Calculated properties

Formula; Symmetry; System; Theory; Remark; Result
pristine TiN (100) facet; -; "surface N atom (bonded to 5 Ti, and to Si of the adsorbate; 0.4 Å above the adsorbate-free surface's top heavy atom) beside intact adsorbed SiBr4, coverage 0.86 per nm²"; r2SCAN ΔSCF on r2SCAN+rVV10 geometries; "its lab check passed, but had no case like this; partly dissociated, with a bond stretched by over 18%; at best metastable, as a reacted form is lower"; "core-level N 1s binding energy (from the Fermi level, calibrated to one measured line) 397.37 eV; core-level N 1s binding-energy shift (relative to the substrate's own line) 0.15 eV; initial-state part of the N 1s shift (relative to the substrate's own line) 0.17 eV; final-state (screening) part of the N 1s shift (relative to the substrate's own line) -0.02 eV"
O dangling bond (one Hf back-bond) near the a-HfO2/1L-WSe2 interface; -; 1.2 Å into the amorphous HfO2 from interface 1, total charge 0, reaction: O-H → bare O + H on a nearby anion; HISS + transition-state theory with a kT/h prefactor; "one path at one site in one model; the atom ends bonded to another, not bare; not checked against measurements"; "log10 of the zero-point-corrected reverse rate per second (at 125 °C) 6.3; log10 of the zero-point-corrected reverse rate per second (at 400 °C) 9.3"
amorphous gallium zinc oxide with an atomic Ga:Zn ratio of 1:1; -; O atom (bonded to 1 Ga and 2 Zn at 1.81 to 1.90 Å), defect-free, quenched sample 7; r2SCAN with semicore states; "such values missed their lab check; a learned potential made the glass"; quadrupole coupling C_Q of ¹⁷O 4.44 MHz
gas-phase ligand exchange between SiHF3 and SiH4 to form SiH2F2 and SiH3F; -; -; transition-state theory with Eckart tunneling on PBE0-D3(BJ)//ωB97X-D3(BJ); not checked against measurements; "log10 of the rate constant in cm³ molecule⁻¹ s⁻¹ (100 °C, high-pressure limit) -36.6; log10 of the rate constant in cm³ molecule⁻¹ s⁻¹ (200 °C, high-pressure limit) -31.6; log10 of the rate constant in cm³ molecule⁻¹ s⁻¹ (300 °C, high-pressure limit) -28.2; log10 of the rate constant in cm³ molecule⁻¹ s⁻¹ (400 °C, high-pressure limit) -25.9"
amorphous gallium zinc oxide with an atomic Ga:Zn ratio of 2:1; -; "Ga atom (bonded to 4 O; 3.47 Å from the defect) at an O vacancy holding one H (charge +1; as H on metal; the missing O was bonded to 3 Ga; nearest metals Ga at 1.6 Å, Ga at 2.7 Å, Ga at 3.2 Å, Ga at 3.4 Å and Zn at 3.4 Å)"; LAK on r2SCAN geometries; "such values missed their lab check; a learned potential made the glass; the sign means little, as η is near 1"; quadrupole coupling C_Q of ⁷¹Ga 13.9 MHz
hydroxylated (001) face of anatase-phase TiO2 bearing 4.7 terminal OH groups per square nanometer; -; "C atom (in C11H19O2Ti; bonded to 3 H and C; 2.1 Å above the adsorbate-free surface's top heavy atom; one of 2 alike) of the adsorbed product of the step O-Ti(C5Me5)(OMe)2* + H2O → O-Ti(C5Me5)(OH)(OMe)* + MeOH (earlier: Ti(C5Me5)(OMe)3 binds at O-H and loses OMe as MeOH), coverage 0.78 per nm²"; r2SCAN+rVV10; "the real surface's full reconstruction is left out; the product may have lower forms"; "shortest bond length C-H 1.09 Å; longest bond length C-H 1.10 Å; bond length C-C 1.49 Å"
second transition state in the aqueous cleavage of the Ge-O bond of Ge(OH)3-OSiH3 (a cluster model of SiGe's oxide) by water; -; "2 further explicit waters, in pure water, associative path; at this point: 2 H transfers"; B3LYP-D4/C-PCM; -; "Ge-O distance (bond to the leaving group) 1.882 Å; magnitude of the imaginary frequency 388 cm-1"
Al2Au; Fm-3m; free-standing 0.83 nm diameter [100] nanowire, 18 atoms per repeat, as Al12Au6, 300 K, current along the wire; PBEsol on rescaled r2SCAN geometries; not checked against measurements; "ballistic conductance (Fermi level shifted by -0.2 eV) 3.72 G₀; ballistic conductance (Fermi level shifted by -0.1 eV) 3.83 G₀; ballistic conductance (Fermi level shifted by +0.1 eV) 5.08 G₀; ballistic conductance (Fermi level shifted by +0.2 eV) 6.47 G₀"
Cl diffusion along the (11-22)[1-100] symmetric tilt grain boundary in hcp Ru; -; -; RPBE; the same calculation in r2SCAN missed its lab check; segregation energy from its most stable site in bulk Ru (negative if bound) -0.81 eV
baddeleyite (ZrO2); -; substitutional aluminum on the zirconium site neighboring substitutional carbon on the oxygen site, charge +1, on the O site with 3 Zr at 2.05 to 2.16 Å, atom: C with 2 O at 1.44 to 1.49 Å, 1 Al at 1.92 Å and 1 Zr at 2.39 Å, part of the defect; HSE06 ΔSCF on r2SCAN geometries; such values missed their lab check; core-level C 1s binding-energy shift (relative to interstitial C at charge +4) -7.73 eV
(0001)-oriented wurtzite-type Al0.86B0.14N between Ru(0001) electrodes at zero bias; -; 8 cation planes thick, ordered alloy with zigzag chains of the rarer cation, hcp Ru strained to fit the film, single domain; TASK on r2SCAN+rVV10 geometries; "the same calculation in HSE06 missed its lab check; an interface reacted"; "electron barrier (interface that the polarization points away from) 3.68 eV; electron barrier (interface that the polarization points toward) 4.36 eV; hole barrier (interface that the polarization points away from) 2.51 eV; hole barrier (interface that the polarization points toward) 1.83 eV"
Y/1T-TiS2 monolayer with one upper-face S monovacancy (one Y atom, no substrate); -; -; rev-vdW-DF2 on r2SCAN+rVV10 geometries; the same calculation in r2SCAN+rVV10 missed its lab check; "binding energy (at its deepest site, against the free atom, positive if bound) 5.91 eV; energy relative to the free atom (at the transition state for passing through) -4.09 eV; energy relative to an adatom on the pristine sheet (at its deepest site) 0.50 eV; energy relative to an adatom on the pristine sheet (at the transition state for passing through) 2.32 eV"